Simulation summary

Mg4Sc4CoNi (Cmmm) | PBEsol+SOC (remark: doubtful: it includes the strain energy of another functional's geometry) | ΔH_mix relative to Mg2Sc2Co (I4/mmm) and Mg2Sc2Ni (I4/mmm): 3.661 meV per atom